| formula | system | method | remark | result |
|---|---|---|---|---|
| acetylacetone (enol) adsorbed on GaN(10-10), with one OH on each top Ga and one H on each top N | molecular adsorbate, areal density 1.01 nm⁻² | r2SCAN+rVV10 | - | minimum H-bond length, surface O-H···O (H···acceptor distance) 1.85 Å; largest adsorption-induced change in O-H bond length -0.021 Å |
| SiMe3(NMe2) adsorbed on α-quartz SiO2(10-10) with 7.6 vicinal silanols per nm² | molecular adsorbate, areal density 0.76 nm⁻² | r2SCAN+rVV10 | at best metastable, as a reacted form is lower in r2SCAN+rVV10 | min. d(H···N), H-bond with surface O-H as the donor 1.45 Å; largest adsorption-induced change in Si-N bond length 0.057 Å; largest adsorption-induced change in C-N bond length 0.023 Å; largest adsorption-induced change in C-H bond length -0.013 Å |
| SiMe3(NHSiMe3) adsorbed on Ge(100)-(2×1), with one OH and one H on each dimer, and every OH on the same side of the row | coverage 0.78 per nm², intact | r2SCAN+rVV10 | - | min. d(H···N), H-bond with surface O-H as the donor 1.86 Å; largest adsorption-induced change in Si-N bond length 0.021 Å; largest adsorption-induced change in N-H bond length 0.012 Å |